Calculated properties

CdCoLa4 (space group F-43m) (DFT-r2SCAN optimised crystal structure) was studied in HSE06 + Boltzmann transport with a constant mean free path (remark: the same calculation in r2SCAN missed its lab check), where its apparent carrier density from the size of the mean Hall coefficient at 295 K equals 0.552 ×10²² cm⁻³ and its Hall mobility at 295 K per nm of mean free path equals 2.57 cm²/(V s).

Within r²SCAN+SOC + Boltzmann transport with a constant mean free path, LuNi4P2 (space group P42/mnm) (DFT-r2SCAN optimised crystal structure) (remark: the same calculation in r2SCAN missed its lab check) is found to have an apparent carrier density from the size of the mean Hall coefficient at 295 K of 2.21 ×10²² cm⁻³ and a Hall mobility at 295 K per nm of mean free path of 1.62 cm²/(V s).

YPdZn (space group Pnma) (r2SCAN structure, axes b < a < c) was studied in HSE06 + Boltzmann transport with a constant mean free path (remark: the same calculation in r2SCAN missed its lab check; so anisotropic that a polycrystal's value can lie far from the mean), where its apparent carrier density from the size of the mean Hall coefficient at 295 K equals 2.82 ×10²² cm⁻³ and its Hall mobility at 295 K per nm of mean free path equals 1.37 cm²/(V s).

MgCu2-type SrAl2 (space group Fd-3m) (r2SCAN structure) was studied in LAK + Boltzmann transport with a constant mean free path (remark: the same calculation in r2SCAN missed its lab check), where its apparent carrier density from the size of the mean Hall coefficient at 295 K equals 1.56 ×10²² cm⁻³ and its Hall mobility at 295 K per nm of mean free path equals 3.01 cm²/(V s).

Within HSE06 + Boltzmann transport with a constant mean free path, Ga3Ni2 (space group P-3m1) (DFT-r2SCAN optimised crystal structure) (remark: the same calculation in r2SCAN missed its lab check) is found to have an apparent carrier density from the size of the mean Hall coefficient at 295 K of 3.40 ×10²² cm⁻³ and a Hall mobility at 295 K per nm of mean free path of 1.45 cm²/(V s).

Within r²SCAN+SOC + Boltzmann transport with a constant mean free path, pyrite-type Bi2Pt (DFT-r2SCAN optimised crystal structure) (remark: the same calculation in r2SCAN missed its lab check; without dispersion, so weakly bound layers or chains may lie too far apart; the mean Hall coefficient's sign depends on the scattering that is assumed) is found to have an apparent carrier density from the size of the mean Hall coefficient at 295 K of 0.238 ×10²² cm⁻³ and a Hall mobility at 295 K per nm of mean free path of 4.50 cm²/(V s).

Au5Ca (space group F-43m) (DFT-r2SCAN optimised crystal structure) was studied in r²SCAN + Boltzmann transport with a constant mean free path (remark: this method missed its lab check), where its apparent carrier density from the size of the mean Hall coefficient at 295 K equals 5.16 ×10²² cm⁻³ and its Hall mobility at 295 K per nm of mean free path equals 0.608 cm²/(V s).

Pt2ZrIn (space group Fm-3m) (r2SCAN structure) was studied in HSE06 + Boltzmann transport with a constant mean free path (remark: the same calculation in r2SCAN missed its lab check; the lattice has imaginary phonons at 295 K in one or more functionals), where its apparent carrier density from the size of the mean Hall coefficient at 295 K equals 94.4 ×10²² cm⁻³ and its Hall mobility at 295 K per nm of mean free path equals 0.0639 cm²/(V s).

γ''-NbNi3 (space group I4/mmm) (DFT-r2SCAN optimised crystal structure) was studied in PBEsol + Boltzmann transport with a constant mean free path (remark: the same calculation in r2SCAN missed its lab check), where its apparent carrier density from the size of the mean Hall coefficient at 295 K equals 6.85 ×10²² cm⁻³ and its Hall mobility at 295 K per nm of mean free path equals 0.682 cm²/(V s).

Within LAK + Boltzmann transport with a constant mean free path, IrTaTe4 (space group Pmn21) (r2SCAN-optimized geometry with lattice parameters a < b < c) (remark: the same calculation in r2SCAN missed its lab check; without dispersion, so weakly bound layers or chains may lie too far apart; its Fermi surface is small, so slight doping could change this greatly; so anisotropic that a polycrystal's value can lie far from the mean; numerically unsure, as it hardly conducts in one direction) is found to have an apparent carrier density from the size of the mean Hall coefficient at 295 K of 0.0303 ×10²² cm⁻³.

Within HSE06 + Boltzmann transport with a constant mean free path, L12-ordered Au3Cu (DFT-r2SCAN optimised crystal structure) (remark: the same calculation in r2SCAN missed its lab check) is found to have an apparent carrier density from the size of the mean Hall coefficient at 295 K of 8.24 ×10²² cm⁻³ and a Hall mobility at 295 K per nm of mean free path of 0.702 cm²/(V s).

Within PBEsol + Boltzmann transport with a constant mean free path, GeHfRh (space group Pnma) (structure optimized with r2SCAN, axes chosen so that c > a > b) (remark: the same calculation in r2SCAN missed its lab check) is found to have an apparent carrier density from the size of the mean Hall coefficient at 295 K of 7.25 ×10²² cm⁻³ and a Hall mobility at 295 K per nm of mean free path of 0.522 cm²/(V s).

Within r²SCAN + Boltzmann transport with a constant mean free path, In3Ni2 (space group P-3m1) (DFT-r2SCAN optimised crystal structure) (remark: this method missed its lab check) is found to have an apparent carrier density from the size of the mean Hall coefficient at 295 K of 2.81 ×10²² cm⁻³ and a Hall mobility at 295 K per nm of mean free path of 1.52 cm²/(V s).

In4Rh2Zr5 (space group Pbam) (r2SCAN-relaxed structure, c < a < b) was studied in r²SCAN+SOC + Boltzmann transport with a constant mean free path (remark: the same calculation in r2SCAN missed its lab check; so anisotropic that a polycrystal's value can lie far from the mean), where its apparent carrier density from the size of the mean Hall coefficient at 295 K equals 0.187 ×10²² cm⁻³ and its Hall mobility at 295 K per nm of mean free path equals 9.33 cm²/(V s).

Within PBEsol + Boltzmann transport with a constant mean free path, AsIrLa (space group I41md) (DFT-r2SCAN optimised crystal structure) (remark: the same calculation in r2SCAN missed its lab check) is found to have an apparent carrier density from the size of the mean Hall coefficient at 295 K of 2.59 ×10²² cm⁻³ and a Hall mobility at 295 K per nm of mean free path of 1.11 cm²/(V s).

Within LAK + Boltzmann transport with a constant mean free path, In3Ir (space group Pnma) (r2SCAN-relaxed structure, c < a < b) (remark: the same calculation in r2SCAN missed its lab check) is found to have an apparent carrier density from the size of the mean Hall coefficient at 295 K of 3.11 ×10²² cm⁻³ and a Hall mobility at 295 K per nm of mean free path of 0.893 cm²/(V s).

D019 ZrNi3 (space group P63/mmc) (r2SCAN structure) was studied in r²SCAN + Boltzmann transport with a constant mean free path (remark: this method missed its lab check; the bands' parts of the mean Hall coefficient nearly cancel, so unequal scattering could change even its sign; so anisotropic that a polycrystal's value can lie far from the mean), where its apparent carrier density from the size of the mean Hall coefficient at 295 K equals 3.84 ×10²² cm⁻³ and its Hall mobility at 295 K per nm of mean free path equals 0.527 cm²/(V s).

Within r²SCAN + Boltzmann transport with a constant mean free path, Ba3Ge16Ir4 (space group I4/mmm) (DFT-r2SCAN optimised crystal structure) (remark: this method missed its lab check; the bands' parts of the mean Hall coefficient nearly cancel, so unequal scattering could change even its sign) is found to have an apparent carrier density from the size of the mean Hall coefficient at 295 K of 6.33 ×10²² cm⁻³ and a Hall mobility at 295 K per nm of mean free path of 0.405 cm²/(V s).

Within r²SCAN+SOC + Boltzmann transport with a constant mean free path, Ag2LaSi2 (space group I4/mmm) (DFT-r2SCAN optimised crystal structure) (remark: the same calculation in r2SCAN missed its lab check) is found to have an apparent carrier density from the size of the mean Hall coefficient at 295 K of 1.57 ×10²² cm⁻³ and a Hall mobility at 295 K per nm of mean free path of 1.93 cm²/(V s).

HfRuSi (space group P-62m) (DFT-r2SCAN optimised crystal structure) was studied in HSE06 + Boltzmann transport with a constant mean free path (remark: the same calculation in r2SCAN missed its lab check; so anisotropic that a polycrystal's value can lie far from the mean), where its apparent carrier density from the size of the mean Hall coefficient at 295 K equals 1.01 ×10²² cm⁻³ and its Hall mobility at 295 K per nm of mean free path equals 3.87 cm²/(V s).

γ-CMo (DFT-r2SCAN optimised crystal structure) was studied in PBEsol + Boltzmann transport with a constant mean free path (remark: the same calculation in r2SCAN missed its lab check), where its apparent carrier density from the size of the mean Hall coefficient at 295 K equals 1.46 ×10²² cm⁻³ and its Hall mobility at 295 K per nm of mean free path equals 2.61 cm²/(V s).

Ge2LaNi2 (space group I4/mmm) (DFT-r2SCAN optimised crystal structure) was studied in r²SCAN+SOC + Boltzmann transport with a constant mean free path (remark: the same calculation in r2SCAN missed its lab check), where its apparent carrier density from the size of the mean Hall coefficient at 295 K equals 4.47 ×10²² cm⁻³ and its Hall mobility at 295 K per nm of mean free path equals 1.23 cm²/(V s).

In4LaNi (space group Cmcm) (r2SCAN-relaxed structure, a < c < b) was studied in r²SCAN+SOC + Boltzmann transport with a constant mean free path (remark: the same calculation in r2SCAN missed its lab check), where its apparent carrier density from the size of the mean Hall coefficient at 295 K equals 2.76 ×10²² cm⁻³ and its Hall mobility at 295 K per nm of mean free path equals 1.14 cm²/(V s).

L12 Rh3Ta (space group Pm-3m) (DFT-r2SCAN optimised crystal structure) was studied in PBEsol + Boltzmann transport with a constant mean free path (remark: the same calculation in r2SCAN missed its lab check), where its apparent carrier density from the size of the mean Hall coefficient at 295 K equals 6.20 ×10²² cm⁻³ and its Hall mobility at 295 K per nm of mean free path equals 1.03 cm²/(V s).

Within r²SCAN + Boltzmann transport with a constant mean free path, cubic NiP2 (space group Pa-3) (DFT-r2SCAN optimised crystal structure) (remark: this method missed its lab check; its Fermi surface is small, so slight doping could change this greatly; it has a gap, or nearly one, in some functional, so may be no metal) is found to have an apparent carrier density from the size of the mean Hall coefficient at 295 K of 0.0264 ×10²² cm⁻³ and a Hall mobility at 295 K per nm of mean free path of 11.1 cm²/(V s).

Ag2La (space group Imma) (r2SCAN-optimized geometry with lattice parameters a < b < c) was studied in HSE06 + Boltzmann transport with a constant mean free path (remark: the same calculation in r2SCAN missed its lab check), where its apparent carrier density from the size of the mean Hall coefficient at 295 K equals 11.4 ×10²² cm⁻³ and its Hall mobility at 295 K per nm of mean free path equals 0.355 cm²/(V s).

Within HSE06 + Boltzmann transport with a constant mean free path, Au5K3Tl (space group Imma) (r2SCAN-relaxed structure, a < c < b) (remark: the same calculation in r2SCAN missed its lab check) is found to have an apparent carrier density from the size of the mean Hall coefficient at 295 K of 0.421 ×10²² cm⁻³ and a Hall mobility at 295 K per nm of mean free path of 3.61 cm²/(V s).

Y2Ni12P7 (space group P-6) (r2SCAN structure) was studied in r²SCAN+SOC + Boltzmann transport with a constant mean free path (remark: the same calculation in r2SCAN missed its lab check; so anisotropic that a polycrystal's value can lie far from the mean), where its apparent carrier density from the size of the mean Hall coefficient at 295 K equals 1.30 ×10²² cm⁻³ and its Hall mobility at 295 K per nm of mean free path equals 1.71 cm²/(V s).

MnP-type TeZr (space group Pnma) (r2SCAN-relaxed structure, b < c < a) was studied in LAK + Boltzmann transport with a constant mean free path (remark: the same calculation in r2SCAN missed its lab check), where its apparent carrier density from the size of the mean Hall coefficient at 295 K equals 0.538 ×10²² cm⁻³ and its Hall mobility at 295 K per nm of mean free path equals 2.71 cm²/(V s).

B2V3 (space group P4/mbm) (DFT-r2SCAN optimised crystal structure) was studied in HSE06 + Boltzmann transport with a constant mean free path (remark: the same calculation in r2SCAN missed its lab check), where its apparent carrier density from the size of the mean Hall coefficient at 295 K equals 2.05 ×10²² cm⁻³ and its Hall mobility at 295 K per nm of mean free path equals 2.00 cm²/(V s).

Within r²SCAN+SOC + Boltzmann transport with a constant mean free path, Rh5Y (space group P6/mmm) (DFT-r2SCAN optimised crystal structure) (remark: the same calculation in r2SCAN missed its lab check) is found to have an apparent carrier density from the size of the mean Hall coefficient at 295 K of 7.86 ×10²² cm⁻³ and a Hall mobility at 295 K per nm of mean free path of 0.999 cm²/(V s).

SeSn3Zr5 (space group P63/mcm) (DFT-r2SCAN optimised crystal structure) was studied in r²SCAN+SOC + Boltzmann transport with a constant mean free path (remark: the same calculation in r2SCAN missed its lab check; the mean Hall coefficient's sign depends on the scattering that is assumed; so anisotropic that a polycrystal's value can lie far from the mean), where its apparent carrier density from the size of the mean Hall coefficient at 295 K equals 2.92 ×10²² cm⁻³ and its Hall mobility at 295 K per nm of mean free path equals 0.581 cm²/(V s).